Within r2SCAN molecular dynamics, the recoil ejection of O from the surface of initially bare cubic TaN(100), then modified (added O: 2.6 per nm²) (momentum imparted along the outward normal to the topmost atom, O, held to the surface by 1 O-Ta bond, 0.77 nm² surface cell at 0 K) (remark: not checked against measurements; r2SCAN probably overstates the slab's magnetism; from the kinematics of one elastic head-on hit from behind, so not a sputtering threshold) is found to have a minimum He ion energy to give the threshold recoil of 14.0 eV, a minimum Ne ion energy to give the threshold recoil of 9.09 eV, a minimum Ar ion energy to give the threshold recoil of 11.0 eV, a minimum Kr ion energy to give the threshold recoil of 16.7 eV, a minimum Xe ion energy to give the threshold recoil of 23.2 eV and a minimum electron energy to give the threshold recoil of 61.7 keV.
The recoil ejection of Ti from the surface of TiN(100) with each replaced N exchanged for 2 O, 5.6 per nm², starting from the bare surface (kick along the outward normal to the Ti atom, which has 1 Ti-N and 4 Ti-O bonds to the surface and is outermost, 0.71 nm² cell at 0 K) was studied in r2SCAN molecular dynamics (remark: not checked against measurements; the free atom's calculated spin isn't the real one's; from the kinematics of one elastic head-on hit from behind, so not a sputtering threshold), where its minimum He ion energy to give the threshold recoil equals 50.4 eV, its minimum Ne ion energy to give the threshold recoil equals 17.2 eV, its minimum Ar ion energy to give the threshold recoil equals 14.5 eV, its minimum Kr ion energy to give the threshold recoil equals 15.5 eV, its minimum Xe ion energy to give the threshold recoil equals 18.3 eV and its minimum electron energy to give the threshold recoil equals 251 keV.